- orthorhombic magnesium germanium nitride, +3% isotropic strain within the (100) plane: optB88-vdW V/N 12.6 A^3/atom
- orthorhombic NbWO$_{4}$ (space group Cmmm), +2.4% isotropic strain within the (001) plane: PBE V/N 12.0 A^3/atom